Formula & Symmetry & Theory & Remark & Mean Fermi velocity [10⁵ m/s] \\
\hline
tetragonal Hf2 Ni1 Rh1 & P4/mmm & optB86b-vdW & doubtful & 4.017 \\
tetragonal Ag2 Ca1 In1 & P4/mmm & MS2 & doubtful & 7.751 \\